DFT (PBEsol) run on CuInP2S6-type monolayer of AgBiP2Se6, P up, relaxed from a polar starting geometry (remark: the same calculation in r2SCAN+rVV10 missed its lab check) finished: height of the mobile cation above the layer's middle = 0.555 Å
r2SCAN meta-GGA run on a CuInP2S6-type monolayer of CuInP2Se6, at -1% biaxial strain, relaxed from a polar start, dipole pointing up (remark: the same calculation in r2SCAN+rVV10 missed its lab check) finished: height of the mobile cation above the layer's middle = 1.345 Å